Simulation summary

## Co1 F2 N2 (space group P3̄m1)
HSE06 results
calculated least direct gap: 5.20 eV

## LiInAl2Cl8 (space group P-3m1)
r²SCAN+rVV10 results
distance to the next valence band: 1.05 eV

## HfZr3Si2 (space group Fmm2)
r²SCAN results
resistivity times mean free path along worst axis: 30.0 ×10⁻¹⁶ Ω m²

## Cl3 Ga1 Rb1 (space group P2₁/c)
r²SCAN+rVV10 shifted to the HSE06 gap results
refractive index at long wavelengths: 1.68
electronic permittivity: 2.82
refractive index at 589 nm: 1.71
birefringence at long wavelengths: 0.010
birefringence at 589 nm: 0.009
Abbe number: 33

## Y2NiF8 (space group C2/m)
r²SCAN+U results
electrons per atom (filled shells, Y 4d): 0.9
band centre from the valence band top (filled shells, Y 4d): -3.79 eV
electrons per atom (filled shells, Ni 3d): 8.1
band centre from the valence band top (filled shells, Ni 3d): -1.46 eV
electrons per atom (filled shells, F 2p): 5.6
band centre from the valence band top (filled shells, F 2p): -3.06 eV

## Ca5Au2N4 (space group P4/ncc)
r²SCAN results
energy above hull: 20 meV/atom
cohesive energy: 4.14 eV/atom
density: 5.23 g/cm³
formation energy with spin-orbit coupling: -0.830 eV/atom

## Cu2 Sb1 (space group C2/m)
r²SCAN+rVV10 results
mean Bader charge (Cu): -0.01 e
mean Bader charge (Sb): 0.02 e

## Sc2MgRh4Ga (space group R-3m)
r²SCAN results
formation energy: -0.9 eV per atom

## Ni2 Sc1 Si2 (space group P4/nmm)
r²SCAN results
permittivity at 633 nm (ε1): 1.1
permittivity at 633 nm (ε2): 14

## Au4 Cu2 Zn1 (space group I4/mmm)
r²SCAN results
states at the Fermi level: 0.23 per eV per atom

## Au1 Ca3 Sr1 (space group Cm)
r²SCAN results
elastic constant (C44): 15.6 GPa
elastic constant (C55): 5.1 GPa
elastic constant (C66): 13.3 GPa
elastic constant (C15): -1.4 GPa
elastic constant (C25): 0.9 GPa
elastic constant (C35): -1.6 GPa

## Br6 Rh1 Tl2 (space group Fm3̄m)
r²SCAN+rVV10 results
field gradient Vzz (Tl): 0.00 ×10²¹ V/m²
field gradient Vzz (Rh): 0.00 ×10²¹ V/m²
field gradient Vzz (Br): 37.5 ×10²¹ V/m²
field gradient's asymmetry (Br): 0.00
quadrupole coupling size (Br): 280 MHz
highest NQR line (Br): 140 MHz

## C5H6ClN3O3 (space group P21/c)
r²SCAN+rVV10 results
calculated band gap: 2.9 eV

## Ba1 Bi2 Mg1 Sr1 (space group Cmc2₁)
r²SCAN+rVV10 results
mean Bader basin volume (Ba): 32.5 Å³
mean Bader basin volume (Sr): 21.2 Å³
mean Bader basin volume (Mg): 9.2 Å³
mean Bader basin volume (Bi): 60.8 Å³

## K1 S2 (space group I4̄2d)
r²SCAN+rVV10 results
volume: 28 Å³ per atom

## Al2 As1 Bi1 (space group I4̄2d)
r²SCAN+rVV10 results
distance to the next valence band: 0.04 eV

## Bi1 K4 O8 Y3 (space group R3̄m)
r²SCAN results
formation energy: -2.6 eV per atom

## Ca4 Ga3 Ni1 (space group Pmm2)
r²SCAN results
elastic constant (C44): 20.5 GPa
elastic constant (C55): 26.8 GPa
elastic constant (C66): 32.7 GPa

## Al1 Nb1 Pt2 (space group P6₃/mmc)
r²SCAN results
nearest neighbours (Pt–Al): 2.55 Å
nearest neighbours (Pt–Nb): 2.80 Å

## BaEu2NiO5 (space group Immm)
HSE06 results
calculated least direct gap: 1.47 eV

## Cu1 In4 Pt1 Sr2 (space group Amm2)
r²SCAN results
shear modulus: 28.2 GPa
Young's modulus: 71.6 GPa
Poisson ratio: 0.27
density: 7.55 g/cm³
hydrostatic bulk modulus: 48.5 GPa
universal anisotropy index: 0.85

## Pt4 Rh4 W1 (space group I4/mmm)
r²SCAN results
electrons per atom (filled shells, W 5d): 4.7
band centre from the Fermi level (filled shells, W 5d): -3.93 eV
electrons per atom (filled shells, Rh 4d): 8.2
band centre from the Fermi level (filled shells, Rh 4d): -2.85 eV
electrons per atom (filled shells, Pt 5d): 8.8
band centre from the Fermi level (filled shells, Pt 5d): -4.12 eV

## C₉H₇NO₄Zn (space group C2/c)
r²SCAN+rVV10 results
electron effective mass: 6.80 electron masses

## K6InS4 (space group P63mc)
r²SCAN+rVV10 results
permittivity at 633 nm (ε1): 2.4
permittivity at 633 nm (ε2): 0.74